Simulation summary

| Compound | Symmetry | Case | Method | Remark | Result |
|---|---|---|---|---|---|
| BPSG oxide with atomic ratios B/Si = 3/14 and P/Si = 2/14 (simulation cell Si₂₈B₆P₄O₇₅) | - | one HCl molecule, at one cell's bottleneck, in a ring of 7 Si, 2 B and 9 O atoms, centred 2.1 Å from the nearest atom of the undisturbed glass, closest contact H to O 1.95 Å | r2SCAN+rVV10 | not checked against measurements; the glass is a bond-switching model; for the intact gas, which may also react with the glass; the top is approximate, as no saddle converged | percolation barrier for permeation through the glass, measured from the free gas 0.53 eV; overall diffusion barrier along the optimal minimum-energy path (MEP) through the glass, referenced to the lowest-energy site 1.13 eV; zero-point energy correction to the permeation barrier 0.06 eV |
| silicon (space group Fd-3m) substitutionally doped with nitrogen to 3.9×10²⁰ atoms/cm³ (0.781 atomic percent) | - | periodic array of neutral dopants, at the undoped r2SCAN lattice, site symmetry 3m, no spin-orbit coupling | LAK on r2SCAN geometries | not checked against measurements; another form is close in energy, and other methods may prefer it | M_rms·V_cell for dopant scattering of electrons (q = 0.58 Å⁻¹, states 0.04 eV from E_c) 130 eV Å³ |
| Mo((CH3)3CN) adsorbed on Mo(111) | - | - | rev-vdW-DF2 | this method missed its lab check | reaction energy to form it from solid molybdenum and gaseous CH₄, NH₃ and H₂ 1.35 eV |
| wurtzite GaN alloyed with In at 16.7% of the cation sites | - | (0001) film at +3% biaxial strain, one quasi-random Ga40In8N48 cell | PBEsol | not checked against measurements | square of the thickness-mode electromechanical coupling factor k_t 4.5 % |
| gas-phase reaction WO2F2 + SiH4 → WO2HF + SiH3F | - | - | ωB97M(2)//PBE0-D3(BJ) | not checked against measurements | reaction enthalpy at 298 K 2.2 kJ mol⁻¹ |
| wurtzite AlN with Zn on 8.33% of the cation sites and Zr on 8.33% of the cation sites | - | (0001) film at +1% biaxial strain, one quasi-random Al40Zn4Zr4N48 cell, single domain | r2SCAN | the same calculation in r2SCAN+rVV10 missed its lab check | d33,f (clamped film, out-of-plane) 6.45 pm/V |
| W₅Si₃ | I4/mcm, No. 140 | off-center N on the W site, the 16k W site | PBEsol | not checked against measurements | ΔE_f relative to the most stable N site (W-rich limit set by E_f = 0 for a native defect) 1.48 eV; ΔE_f relative to the most stable N site (Si-rich limit set by E_f = 0 for a native defect) 0.82 eV; formation energy above that of the most favorable N site, for chemical potentials at the middle of their allowed range 0.82 eV |
| Si0.5Ge0.5(100), with OH on each dimer's Si and H on its Ge, on alternate sides of the row | - | band of the Si-O stretch of OH bonded to Si (mixed with the motion of the slab's own bonds; bend of OH bonded to Si; the higher in wavenumber of 2 such; one mode per cell), 1.2 nm² cell | rev-vdW-DF2 | one random arrangement of the alloy | harmonic frequency 854 1/cm |
| the reaction CH3CH2C(C)(O)CHCC* → CH3CH2C(C)O* + CHCC* on Ru(10-15) | - | - | rev-vdW-DF2 | - | carbon–carbon distance in the transition structure (bond being broken) 2.24 angstrom; transition-state imaginary-mode wavenumber with immobile slab atoms, sign dropped 488 1/cm; net QTAIM charge on the adsorbate in the transition state -1.60 e; ZPE correction to E_a,fwd -0.09 eV |
| diamond-cubic Ge | Fd-3m | Ru on Ge's site, in its lowest form at each charge | HSE06 | one charge would lose its carrier to a band | acceptor ionization energy (0/-1) 0.76 eV; pressure coefficient of the energy separation from the VBM up to the (0/-1) level 11 meV/GPa; pressure coefficient of the (0/-1) transition level relative to the conduction band, as depth below the CBM 40 meV/GPa |
| gaseous SbH2Ph | - | name: dihydrido(phenyl)antimony | r2SCAN-D4//ωB97X-D3(BJ) | not checked against measurements; the ion is at best metastable | electron affinity E(optimized neutral) − E(optimized anion) -0.16 eV; vertical electron detachment energy of the anion 0.86 eV |
| Mo–Pt pair (neutral atoms, isolated) | - | lowest electronic state found, head-on collision, by centre-of-mass energy | scalar-relativistic PBE0 | not checked against measurements; lacks spin-orbit coupling, which matters here | minimum interatomic separation R_min in a collision at 1 eV 1.832 angstrom; minimum interatomic separation R_min in a collision at 3 eV 1.758 angstrom; minimum interatomic separation R_min in a collision at 10 eV 1.610 angstrom; minimum interatomic separation R_min in a collision at 30 eV 1.419 angstrom; minimum interatomic separation R_min in a collision at 100 eV 1.181 angstrom |
| methyl-functionalized amorphous SiO₂ (model of SiOCH) with 2.8 Si-CH₃/nm² and 1.4 OH/nm² | - | reaction C4H10O3P* + H* → BuPO3H2 at a full inhibitor layer of butylphosphonic acid (bound by BuPO3H2 + OH* → PC4H10O3* + H2O; 0.7 per nm²), 1.45 nm² cell | r2SCAN+rVV10 | one patch of a glass that a learned potential made; the saddle may be that of another motion; the slab may have a lower form | H–O separation at the saddle point for the bond that forms 2.47 angstrom; O–Si separation at the saddle point for the bond that forms 3.71 angstrom; O–H separation at the saddle point for the bond that breaks 0.96 angstrom; O–Si separation at the saddle point for the bond that breaks 1.94 angstrom; TS imaginary frequency (lower bound) 109 1/cm; ΔZPE‡ -0.02 eV |
| *CH₃C(CH₃)O → *CH₃CCH₃ + *O on Al₃Ti(110) (Al-terminated) | - | - | harmonic transition-state theory on RPBE//rev-vdW-DF2 | - | log10(k_f/s⁻¹) at 200 °C 12.1; log10(k_f/s⁻¹) at 300 °C 12.4; log10(k_f/s⁻¹) at 400 °C 12.6; log10 of the site-normalized backward rate constant in s⁻¹ at unit coverages, 300 °C 1.1; reactive sticking coefficient at 300 °C (log10) -5.8 |
| Ta–Tl pair (neutral atoms, isolated) | - | lowest electronic state found | scalar-relativistic r2SCAN | - | energy of the second-lowest electron configuration found relative to the lowest at r = 1.1 Å 0.05 eV; energy of the second-lowest electron configuration found relative to the lowest at r = 1.2 Å 0.19 eV; energy of the second-lowest electron configuration found relative to the lowest at r = 1.3 Å 0.39 eV; energy of the second-lowest electron configuration found relative to the lowest at r = 1.4 Å 0.39 eV; energy of the second-lowest electron configuration found relative to the lowest at r = 1.5 Å 0.38 eV; energy of the second-lowest electron configuration found relative to the lowest at r = 1.6 Å 0.32 eV |
| amorphous In-Ga-O with In:Ga = 1:2 | - | 48 Ga atoms, defect-free, quenched sample 2 | LAK on r2SCAN geometries | such values missed their lab check; a learned potential made the glass | mean absolute C_Q(⁷¹Ga) (all sites) 16.9 MHz; mean absolute value of C_Q (eQV_zz/h) for ⁷¹Ga in the 29 GaO4 units 17.0 MHz; mean absolute value of C_Q (eQV_zz/h) for ⁷¹Ga in the 14 GaO5 units 14.7 MHz; mean absolute value of C_Q (eQV_zz/h) for ⁷¹Ga in the 5 GaO6 units 22.4 MHz |
| amorphous In-Ga-Zn-O (In:Ga:Zn = 3:1:1) | - | O atom (bonded to 1 In and 2 Ga; 2.94 Å from the defect) at an O vacancy holding one H (charge +1; as H on metal; the missing O was bonded to 3 In; nearest metals In at 2.0 Å, In at 2.1 Å, In at 2.2 Å, In at 3.2 Å and Ga at 3.6 Å) | r2SCAN | such values missed their lab check; a learned potential made the glass | ¹⁷O quadrupole coupling C_Q (eQV_zz/h) 4.28 MHz; η (EFG) 0.42 |
| amorphous In-Ga oxide (In:Ga = 1:1) | - | In atom (with a share of the trapped electrons; neighbours O at 2.11, 2.16, 2.24, 2.25 and 2.28 Å; nearest metal In at 2.91 Å; 2.39 Å from the defect) at an O vacancy holding one H (charge -1; as H on metal; the missing O was bonded to 3 In and 1 Ga; nearest metals In at 2.0 Å, Ga at 2.1 Å, In at 2.2 Å, In at 2.4 Å and Ga at 3.2 Å) | r2SCAN | a learned potential made the glass; it may ionize in a larger cell; metals trap two of the electrons, and in HSE06 such forms are almost never as stable as charge +1 | number of s electrons gained within the atom's sphere on introducing the defect 0.07 |
| chain-C6 adsorbed on Al-terminated θ-CuAl2(001) | - | chain-C6: a chain of bare carbon atoms | rev-vdW-DF2 | - | net Bader charge of the adsorbate -4.12 e; Δφ on adsorption at 1.46 nm² per adsorbate 0.37 eV; wavenumber of the stiffest harmonic adsorbate mode 1901 1/cm |
| gas-phase reaction Mo(CH2CHCH2)4 → Mo(CH2CHCH2)2 + CH2CHCH2CH2CHCH2 | - | - | ωB97M-V//PBE0-D3(BJ) | this method missed its lab check on main-group barriers; the saddle lies below the separated products; the products need a change of spin | Eyring activation enthalpy at 298 K (single step) 135.3 kJ mol⁻¹ |
| amorphous InGaZnO4 | - | In atom (bonded to 6 O; 3.80 Å from the defect) at an O vacancy holding two H (charge 0; as two H on metals; the missing O was bonded to 2 Ga and 1 Zn; nearest metals Ga at 1.7 Å, Ga at 1.9 Å, Zn at 2.0 Å, Zn at 3.8 Å and In at 3.9 Å) | r2SCAN | not checked against measurements; a learned potential made the glass; with the core hole its sign may differ | In 1s binding energy shift without final-state effects, relative to the In average in the defect-free film 0.30 eV; initial-state In 1s core-level binding energy shift relative to the same atom in the defect-free structure -0.01 eV |
| ClF₃ on defective single-layer MoS₂ (unsupported), with 1 in 16 S sites of the top S layer vacant | - | coverage 0.72 per nm², reacted: split into F2Cl (unbound) and F (on Mo), 1 Cl-F bond opened | ωB97M-V//r2SCAN+rVV10 | not checked against measurements; other products may be lower | ΔE_ads, reactive, from the gas phase (exothermic < 0) -4.24 eV |
| dangling bond on an In atom bonded to two As and one O, close to the interface of In-terminated InAs(001) with HfO₂ | - | 0.3 Å into the InAs from interface 1, the upper cation-terminated (001) face of InAs against HfO2, total charge 0, reaction: In• + H2 → In-H + H | RPBE | one path at one site in one model; the released atom ends up bonded, not free; an end point may not be fully relaxed; not checked against measurements | initial-state energy relative to the isolated neutral dangling bond and gas-phase H₂ 0.49 eV; saddle-point energy relative to the neutral dangling bond and H₂ at infinite separation 1.84 eV; total-energy change from separated reactants to separated products 2.30 eV |
| wurtzite GaN | P63mc | interstitial O, charge -1, spin 1/2, about Cs symmetry, nucleus: Ga with 4 N at 1.83 to 1.97 Å, 1.83 Å from the atom with the most spin | HSE06 | this charge is never the stable one; the sign means little, as η is near 1 | ⁶⁹Ga quadrupole coupling constant -23.4 MHz; quadrupole asymmetry parameter 0.91 |